Pm-3m HoRh(100) on Cmc21 SrBi2Ta2O9(100) by r²SCAN+rVV10 → smallest cross-interface atomic separation 2.13 Å, dipole-induced potential shift at the interface -0.0892 eV
FeAs$_2$(101) [Pnnm] with a Ta$_2$Ni(110) [I4/mcm] overlayer by r²SCAN+rVV10 → smallest cross-interface atomic separation 2.40 Å, dipole-induced potential shift at the interface -0.822 eV
Sb$_2$Se$_3$(100) [Pnma] with an Ag(110) [Fm-3m] overlayer by r²SCAN+rVV10 → smallest cross-interface atomic separation 2.64 Å, dipole-induced potential shift at the interface -0.164 eV
InS(010) [Pnnm] with a Sn(110) [I4$_1$/amd] overlayer by r²SCAN+rVV10 → smallest cross-interface atomic separation 2.52 Å, dipole-induced potential shift at the interface -1.44 eV
P63/mmc Ru(0001) on Pm-3m Ca3PN(110) by r²SCAN+rVV10 → smallest cross-interface atomic separation 2.76 Å, dipole-induced potential shift at the interface 2.93 eV
P6/mmm ZrB2(10-11) on I-43d Th3P4(110) by r²SCAN+rVV10 → smallest cross-interface atomic separation 1.91 Å, dipole-induced potential shift at the interface -0.131 eV
YScO$_3$(001) [Pnma] with a Mo$_2$B(001) [I4/mcm] overlayer, fit 2 by r²SCAN+rVV10 → smallest cross-interface atomic separation 2.02 Å, dipole-induced potential shift at the interface 2.46 eV
Sr$_3$GeO(010) [Pnma] with a RbI(100) [Fm-3m] overlayer, fit 3 by r²SCAN+rVV10 → smallest cross-interface atomic separation 2.65 Å, dipole-induced potential shift at the interface -0.630 eV
K$_2$MgH$_4$(001) [I4/mmm] with a W$_2$B(001) [I4/mcm] overlayer by r²SCAN+rVV10 → smallest cross-interface atomic separation 1.78 Å, dipole-induced potential shift at the interface 4.26 eV
Pna21 MgSiN2(010) on P3221 SiO2(10-10) by r²SCAN+rVV10 → smallest cross-interface atomic separation 1.68 Å
As$_2$Se$_3$(010) [P2$_1$/c] with a Co(0001) [P6$_3$/mmc] overlayer by r²SCAN+rVV10 → smallest cross-interface atomic separation 2.31 Å, dipole-induced potential shift at the interface 0.294 eV
Cu$_2$WS$_4$(001) [I-42m] with a Pd$_7$Se$_4$(100) [P2$_1$2$_1$2] overlayer by r²SCAN+rVV10 → smallest cross-interface atomic separation 2.32 Å, dipole-induced potential shift at the interface 0.370 eV
SiGe(110) [F-43m] with a Mo(110) [Im-3m] overlayer by r²SCAN+rVV10 → smallest cross-interface atomic separation 2.42 Å, dipole-induced potential shift at the interface -0.164 eV
I4/mmm WSi2(001) on Cc BiScO3(010) by r²SCAN+rVV10 → smallest cross-interface atomic separation 1.62 Å, dipole-induced potential shift at the interface 0.852 eV
ZrOS(110) [P2$_1$3] with an Au(110) [Fm-3m] overlayer by r²SCAN+rVV10 → smallest cross-interface atomic separation 2.43 Å, dipole-induced potential shift at the interface 0.195 eV
NbFeSb(110) [F-43m] with a Cu(110) [Fm-3m] overlayer by r²SCAN+rVV10 → smallest cross-interface atomic separation 2.44 Å, dipole-induced potential shift at the interface 0.448 eV